## Mn2As2O7 (C2/c)
DFT-r2SCAN results
bulk modulus: 111 GPa

## MnIn17Ga18As35Te (Pm)
r2SCAN+rVV10 results
bulk modulus: 66 GPa

## CaTe2O7 (P3_121)
DFT-r2SCAN results
bulk modulus: 109 GPa

## CaLuCuS3 (Pnma)
DFT-r2SCAN results
bulk modulus: 66 GPa

## PdB2O4 (I-42d)
r2SCAN+rVV10 results
bulk modulus: 209 GPa

## K2VSbS5 (Pnma)
r2SCAN+rVV10 results
bulk modulus: 17 GPa

## NaGaSnP2 (R3m)
r2SCAN+rVV10 results
bulk modulus: 46 GPa

## LiVO2(OH)2 (P2_1)
DFT-r2SCAN results
bulk modulus: 23 GPa

## Ag3RhF6 (C2/m)
DFT-r2SCAN results
bulk modulus: 64 GPa

## Ni5Zn3Ga2 (C2/m)
DFT-r2SCAN results
bulk modulus: 173 GPa

## Cs2InGaF6 (Fm-3m)
r2SCAN+rVV10 results
bulk modulus: 46 GPa

## Ni3InAs (P-6m2)
DFT-r2SCAN results
bulk modulus: 147 GPa